Simulation summary

Compound  Symmetry  Case  Functional  Result  lab value
NaIrS2  P3m1  -  DFT-HSE06  calculated Eg (direct) 2.327 eV  -
ordered Mg0.25Cd0.75Te  R3m, No. 160  -  MS1  calculated Eg (direct) 1.239 eV  -
B5PAs2Sb2  Imm2, No. 44  -  HSE12s  calculated Eg (direct) 0.958 eV; harmonic mean of the directional hole effective masses 0.227 m_0; Hill-averaged shear modulus GH 125.1 GPa; aggregate Young's modulus Y (VRH) 286.9 GPa; νH 0.147; Vickers hardness predicted by an empirical model 18.89 GPa  -
Bi3InS6  R3m, No. 160  -  HSE06+D3(BJ)  calculated Eg (direct) 1.271 eV; harmonic mean of the directional hole effective masses 0.524 m_0; Hill-averaged shear modulus GH 20.71 GPa; aggregate Young's modulus Y (VRH) 53.74 GPa; C11 93.92 GPa; C12 49.72 GPa  -
TlPS2Se2  C2, No. 5  -  SCAN  calculated Eg (direct) 1.132 eV  -
MgZn2As2  P-3m1, No. 164  with the lattice vectors of MgZn2P2  DFT-HSE06  calculated Eg (direct) 1.915 eV  -
K3VO4  I-42m, No. 121  +2% equibiaxial strain in (001), other strain components zero  mBJ  calculated Eg (direct) 4.815 eV  -
CsBiS2  R3m, No. 160  -  DFT-HSE06  calculated Eg (direct) 2.224 eV  CsBiS2 (β, CsSbS2 type, P21/c): band gap = 1.43 eV
K3In2I5  I4/mmm, No. 139  -  DFT (LDA)  calculated Eg (direct) 1.725 eV  -
ordered Sc0.5Ga0.25Al0.25N  I-4, No. 82  +0.8% (001) biaxial strain  DFT-r2SCAN  calculated Eg (direct) 3.355 eV  -
Al4NP2As  Pmm2, No. 25  -  B3LYP  calculated Eg (direct) 2.149 eV  -
OsRuFe2P8  C2/m, No. 12  under uniaxial strain of +1% in the [001] direction  WC  calculated Eg (direct) 0.377 eV  -
AgTaCl6  R-3, No. 148  P = 1.5 GPa  HISS  calculated Eg (direct) 3.732 eV  -
ZnPSeS2  C2/m, No. 12  -  DD-PBE0  calculated Eg (direct) 3.241 eV  -
ZrS2  R-3m, No. 166  -  HISS  calculated Eg (direct) 2.848 eV  -
zinc-blende ZnS  F-43m, No. 216  under uniaxial strain of +2% in the [001] direction  HISS  calculated Eg (direct) 3.857 eV  unstrained ZnS (β, F-43m): band gap = 3.6 eV (0 K)